crystal	space group	case	theory	remark	result
Ni3Au3Sn2	Pm	-0.8% biaxial strain in the (001) plane	r²SCAN	-	maximum distance from Sn to its first-shell neighbors 3.134 angstrom; out-of-plane strain ε⊥ for the (001) orientation 1.421 %
Mn4CoAl5	P4/mmm, #123	+1% biaxial strain in the (001) plane	PET-OMat-S (machine-learned potential)	-	strain-induced change in total energy 1.831 meV/atom; direction-averaged in-plane stress σip (positive for tension) 2.285 GPa
Zr2Ru3PtSi2Ge	Amm2	-	WC	doubtful: the average over energy may be far from the value at the Fermi level itself, and can even change the other way	DOS within ~0.2 eV of EF 0.608 states/eV per atom
Sc2GaSb	Cmcm, #63	-	PBEsol	-	formation energy per atom -0.79 eV per atom